Calculated properties

r²SCAN gives OSeTi (P2_13) a modulus of rigidity (G) of 59 GPa and a Young's modulus of elasticity of 154 GPa.
r²SCAN predicts that Au6Si2Y (P4/mmm) has a modulus of rigidity (G) of 24 GPa and a Young's modulus of elasticity of 69 GPa.
r2SCAN+rVV10 predicts that Ag2CdSSnTe3 (Cm) has a modulus of rigidity (G) of 13 GPa and a Young's modulus of elasticity of 35 GPa.
r2SCAN+U predicts that AgNiF5 (C2/c) has a modulus of rigidity (G) of 20 GPa and a Young's modulus of elasticity of 53 GPa.